Calculations on tetragonal BaPbSnBr6 (space group P42nm) with r²SCAN+rVV10 yield a main component V_zz of the EFG tensor at Ba of 4.04 ×10²¹ V/m², a η_Q(Ba) of 0.22, an absolute value of the nuclear quadrupole coupling constant of barium of 23.1 MHz, a maximum barium nuclear quadrupole resonance (NQR) frequency of 11.6 MHz, a main component V_zz of the EFG tensor at Pb of -4.69 ×10²¹ V/m² and a η_Q(Pb) of 0.70.
With DFT (r2SCAN), we obtain for cubic ScCo3C (space group Pm-3m) a main component V_zz of the EFG tensor at Sc of 0.00 ×10²¹ V/m², a main component V_zz of the EFG tensor at Co of -3.65 ×10²¹ V/m², a η_Q(Co) of 0.00, an absolute value of the nuclear quadrupole coupling constant of cobalt of 37.0 MHz, a maximum cobalt nuclear quadrupole resonance (NQR) frequency of 7.94 MHz and a main component V_zz of the EFG tensor at C of 0.00 ×10²¹ V/m².
Calculations on orthorhombic CaRu2GaC (space group Cmcm) with DFT (r2SCAN) yield a main component V_zz of the EFG tensor at C of -3.30 ×10²¹ V/m² and a η_Q(C) of 0.27.
Calculations on monoclinic Rb3Sr2PuO6 (space group C2/m) with r²SCAN+U yield a main component V_zz of the EFG tensor at Sr of 8.77 ×10²¹ V/m², a η_Q(Sr) of 0.04, an absolute value of the nuclear quadrupole coupling constant of strontium of 64.7 MHz and a maximum strontium nuclear quadrupole resonance (NQR) frequency of 10.8 MHz.
Calculations on orthorhombic CaLaTiO4 (space group Aem2) with r²SCAN+U yield a main component V_zz of the EFG tensor at Ca of 3.02 ×10²¹ V/m², a η_Q(Ca) of 0.81, an absolute value of the nuclear quadrupole coupling constant of calcium of 2.98 MHz, a maximum calcium nuclear quadrupole resonance (NQR) frequency of 0.595 MHz, a main component V_zz of the EFG tensor at La of -15.1 ×10²¹ V/m² and a η_Q(La) of 0.64.
Calculations on trigonal Rb3HCl2 (space group P-3m1) with r²SCAN+rVV10 yield a main component V_zz of the EFG tensor at H of -0.019 ×10²¹ V/m², a η_Q(H) of 0.00, an absolute value of the nuclear quadrupole coupling constant of hydrogen of 0.0013 MHz, a maximum hydrogen nuclear quadrupole resonance (NQR) frequency of 0.001 MHz, a main component V_zz of the EFG tensor at Cl of 0.46 ×10²¹ V/m² and a η_Q(Cl) of 0.00.
Calculations on Tl5PS4Cl2 (space group Amm2) with r²SCAN+rVV10 yield a main component V_zz of the EFG tensor at P of -0.39 ×10²¹ V/m², a η_Q(P) of 0.06, a main component V_zz of the EFG tensor at Cl of -2.89 ×10²¹ V/m², a η_Q(Cl) of 0.12, an absolute value of the nuclear quadrupole coupling constant of chlorine of 5.70 MHz and a maximum chlorine nuclear quadrupole resonance (NQR) frequency of 2.86 MHz.
With r²SCAN+rVV10, we obtain for monoclinic C18H14BrNO (space group P21) a main component V_zz of the EFG tensor at O of 12.6 ×10²¹ V/m², a η_Q(O) of 0.21, an absolute value of the nuclear quadrupole coupling constant of oxygen of 7.83 MHz, a maximum oxygen nuclear quadrupole resonance (NQR) frequency of 2.33 MHz, a main component V_zz of the EFG tensor at N of -7.69 ×10²¹ V/m² and a η_Q(N) of 0.14.
With DFT (r2SCAN), we obtain for orthorhombic TlBeScS3 (space group Cmcm) a main component V_zz of the EFG tensor at Tl of -4.18 ×10²¹ V/m², a η_Q(Tl) of 0.80, a main component V_zz of the EFG tensor at Be of -0.27 ×10²¹ V/m², a η_Q(Be) of 0.46, an absolute value of the nuclear quadrupole coupling constant of beryllium of 0.348 MHz and a maximum beryllium nuclear quadrupole resonance (NQR) frequency of 0.180 MHz.
With DFT (r2SCAN), we obtain for monoclinic Sc3CoSi3 (space group C2/m) a main component V_zz of the EFG tensor at Co of 4.26 ×10²¹ V/m², a η_Q(Co) of 0.83, an absolute value of the nuclear quadrupole coupling constant of cobalt of 43.3 MHz and a maximum cobalt nuclear quadrupole resonance (NQR) frequency of 8.59 MHz.
With DFT (r2SCAN), we obtain for trigonal KNaPdF6 (space group P312) a main component V_zz of the EFG tensor at K of -0.99 ×10²¹ V/m², a η_Q(K) of 0.00, an absolute value of the nuclear quadrupole coupling constant of potassium of 1.45 MHz, a maximum potassium nuclear quadrupole resonance (NQR) frequency of 0.723 MHz, a main component V_zz of the EFG tensor at Na of 0.81 ×10²¹ V/m² and a η_Q(Na) of 0.00.
Calculations on Nb3MnIr4 (space group Pmma) with DFT (r2SCAN) yield a main component V_zz of the EFG tensor at Mn of -1.49 ×10²¹ V/m², a η_Q(Mn) of 0.43, an absolute value of the nuclear quadrupole coupling constant of manganese of 11.9 MHz and a maximum manganese nuclear quadrupole resonance (NQR) frequency of 3.46 MHz.
Calculations on monoclinic Ag2Hg7P8Br6 (space group C2/m) with DFT (r2SCAN) yield a main component V_zz of the EFG tensor at Ag of -6.29 ×10²¹ V/m² and a η_Q(Ag) of 0.46.
Calculations on monoclinic C6H22B10Ge2 (space group P2/c) with r²SCAN+rVV10 yield a main component V_zz of the EFG tensor at Ge of 15.5 ×10²¹ V/m², a η_Q(Ge) of 0.26, an absolute value of the nuclear quadrupole coupling constant of germanium of 73.4 MHz and a maximum germanium nuclear quadrupole resonance (NQR) frequency of 12.2 MHz.
Calculations on triclinic C15H18INO (space group P-1) with r²SCAN+rVV10 yield a main component V_zz of the EFG tensor at O of -15.3 ×10²¹ V/m², a η_Q(O) of 0.15, an absolute value of the nuclear quadrupole coupling constant of oxygen of 9.48 MHz, a maximum oxygen nuclear quadrupole resonance (NQR) frequency of 2.83 MHz, a main component V_zz of the EFG tensor at N of -8.46 ×10²¹ V/m² and a η_Q(N) of 0.13.
Calculations on orthorhombic Sr2Rh2ZnIn (space group Ibam) with DFT (r2SCAN) yield a main component V_zz of the EFG tensor at Sr of 0.39 ×10²¹ V/m², a η_Q(Sr) of 0.34, an absolute value of the nuclear quadrupole coupling constant of strontium of 2.91 MHz, a maximum strontium nuclear quadrupole resonance (NQR) frequency of 0.480 MHz, a main component V_zz of the EFG tensor at Rh of -1.72 ×10²¹ V/m² and a η_Q(Rh) of 0.94.
Calculations on monoclinic SrPuI4 (space group C2/m) with r²SCAN+rVV10 yield a main component V_zz of the EFG tensor at Sr of 0.87 ×10²¹ V/m², a η_Q(Sr) of 0.55, an absolute value of the nuclear quadrupole coupling constant of strontium of 6.45 MHz and a maximum strontium nuclear quadrupole resonance (NQR) frequency of 1.05 MHz.
Calculations on monoclinic Hf2Ti4Sn3C3 (space group C2/c) with DFT (r2SCAN) yield a main component V_zz of the EFG tensor at Hf of 8.31 ×10²¹ V/m², a η_Q(Hf) of 0.16, an absolute value of the nuclear quadrupole coupling constant of hafnium of 678 MHz and a maximum hafnium nuclear quadrupole resonance (NQR) frequency of 145 MHz.
With DFT (r2SCAN), we obtain for rhombohedral La3EuZr4O14 (space group R-3m) a main component V_zz of the EFG tensor at La of -13.9 ×10²¹ V/m², a η_Q(La) of 0.06, an absolute value of the nuclear quadrupole coupling constant of lanthanum of 69.2 MHz and a maximum lanthanum nuclear quadrupole resonance (NQR) frequency of 14.8 MHz.
With DFT (r2SCAN), we obtain for hexagonal La3CuAl3Ge2 (space group P-62m) a main component V_zz of the EFG tensor at Ge of -13.9 ×10²¹ V/m², a η_Q(Ge) of 0.00, an absolute value of the nuclear quadrupole coupling constant of germanium of 66.0 MHz and a maximum germanium nuclear quadrupole resonance (NQR) frequency of 11.0 MHz.
With DFT (r2SCAN), we obtain for tetragonal Nb2PtAl (space group P4/mmm) a main component V_zz of the EFG tensor at Nb of -3.54 ×10²¹ V/m², a η_Q(Nb) of 0.17, an absolute value of the nuclear quadrupole coupling constant of niobium of 27.4 MHz, a maximum niobium nuclear quadrupole resonance (NQR) frequency of 4.56 MHz, a main component V_zz of the EFG tensor at Al of -2.04 ×10²¹ V/m² and a η_Q(Al) of 0.00.
With DFT (r2SCAN), we obtain for triclinic KAmHP3O10 (space group P-1) a main component V_zz of the EFG tensor at K of -2.10 ×10²¹ V/m², a η_Q(K) of 0.89, an absolute value of the nuclear quadrupole coupling constant of potassium of 3.06 MHz, a maximum potassium nuclear quadrupole resonance (NQR) frequency of 1.72 MHz, a main component V_zz of the EFG tensor at H of 2.32 ×10²¹ V/m² and a η_Q(H) of 0.14.
With DFT (r2SCAN), we obtain for La2AgAu3Ge4 (space group P-4m2) a main component V_zz of the EFG tensor at La of 3.83 ×10²¹ V/m², a η_Q(La) of 0.04, an absolute value of the nuclear quadrupole coupling constant of lanthanum of 19.1 MHz, a maximum lanthanum nuclear quadrupole resonance (NQR) frequency of 4.09 MHz, a main component V_zz of the EFG tensor at Ag of -4.03 ×10²¹ V/m² and a η_Q(Ag) of 0.00.
With DFT (r2SCAN), we obtain for Ba2Pd6CuSi (space group C2/m) a main component V_zz of the EFG tensor at Ba of -1.97 ×10²¹ V/m², a η_Q(Ba) of 0.77, an absolute value of the nuclear quadrupole coupling constant of barium of 11.2 MHz, a maximum barium nuclear quadrupole resonance (NQR) frequency of 6.14 MHz, a main component V_zz of the EFG tensor at Cu of -5.12 ×10²¹ V/m² and a η_Q(Cu) of 0.17.